First-principles data

1. RbScSe2 (R-3m), As_Se center: the study of a defect (r2SCAN+rVV10, against HSE06's band edges, with one trapped carrier's self-interaction removed) energy of formation of the defect with the Fermi energy at the gap centre, in the growth limit that favours it 0.82 eV
2. CoGe53 (F-43m): r²SCAN magnetic moment 0.0 μB per atom
3. B2BaO6Pb (R-3): HSE06 computed minimum direct band gap 4.23 eV, crystallographic density Dx 5.63 g/cc, energy above the convex hull of competing phases -4 meV atom⁻¹
4. ZrRuH3 (Cmcm), (010) surface: r2SCAN+rVV10 work function φ 3.6 eV
5. CrO6Sr2Ta (Fm-3m), (2 1 0) surface: r2SCAN+U specific surface energy 1.7 J/m²
6. low-temperature germanium disulfide (Fdd2): HSE06 computed band gap 3.5 eV; vs expt.: GeS2 (phase not stated): band gap 3.4 eV
7. Sc3PTe3 (P21/m): r2SCAN+rVV10 crystallographic density Dx 5.03 g/cc, energy above the convex hull of competing phases 62 meV atom⁻¹, E_coh 4.84 eV atom⁻¹, density of states at the Fermi energy 0.17 per eV per atom
8. Ge6Mn6Nd (Amm2), (0 0 1) surface, slab: large: r²SCAN meta-GGA (r2SCAN) adsorption energy for *N -1.22 eV, meta-GGA (r2SCAN) adsorption energy for *O -0.76 eV, E_ads(N) − E_ads(O) (r2SCAN) -0.456 eV
9. Cu3ErSe3 (P-31m): r²SCAN volume 19 Å^3/atom
10. B20 GeRu, (2 1 0) surface: the study of adsorption in HSE06 (starting from r2SCAN's structures) oxygen adsorption energy calculated with the HSE06 hybrid functional 0.55 eV, sulfur adsorption energy calculated with the HSE06 hybrid functional -1.55 eV, E_ads(O) − E_ads(S) (HSE06) 2.097 eV
11. Fe6Nb7 μ phase: r²SCAN crystallographic density Dx 8.39 g/cc, energy above the convex hull of competing phases 11 meV atom⁻¹, E_coh 5.62 eV atom⁻¹, density of states at the Fermi energy 0.72 per eV per atom
12. φ-Al10Mn3: r²SCAN crystallographic density Dx 3.76 g/cc, energy above the convex hull of competing phases -10 meV atom⁻¹, E_coh 3.73 eV atom⁻¹, density of states at the Fermi energy 0.33 per eV per atom; vs expt.: density 3.708 g/cm³ (X-ray)